DFT results

r²SCAN gives K4NiPdS4 in #12 ((001)-plane biaxial strain: -3.6%) a calculated energy band gap of 1.05 eV. GGA-PBEsol gives TiWRu2Si4 in #10 (lattice parameters set to TiWNi2Si4 values) a calculated energy band gap of 0.00 eV. HSE predicts that CaFeNiSi2 in #119 ((001)-plane biaxial strain: -2%) has a calculated energy band gap of 0.00 eV. DFT-LDA gives W4AlGeC2 in #187 a calculated energy band gap of 0.00 eV. GGA-PBEsol predicts that Ca2MoAgO6 in #12 has a calculated energy band gap of 0.00 eV. HSE predicts that Cu2Bi2ZrO4SeS in #63 has a calculated energy band gap of 1.24 eV. MVS gives stannite Cu2HgGeS4 in I-42m (+1% uniaxial strain along [100]) a calculated energy band gap of 0.87 eV. As measured, unstrained Cu2HgGeS4 (high-temperature orthorhombic, Pmn21) has a band gap of 1.6 eV. DD-RSH-CAM gives Al2SeS in #10 a calculated energy band gap of 2.71 eV. r²SCAN predicts that RuIr8 in #139 has a calculated energy band gap of 0.00 eV. DFT-LDA gives Sn2Ge13Si in P3m1 (+1.8% shear strain between [0001] and [11-20]) a calculated energy band gap of 0.00 eV. WC predicts that TaW3 in #71 (+3% (100) biaxial strain, out-of-plane dimension fixed) has a calculated energy band gap of 0.00 eV. TASK gives RuTi2NbN4 in #160 a calculated energy band gap of 0.00 eV.